Compound; Symmetry; Theory; Remark; E_f [eV per atom]
C2H4N2NiSe4; No. 14; N12; doubtful: it includes the strain energy of another functional's geometry; -0.01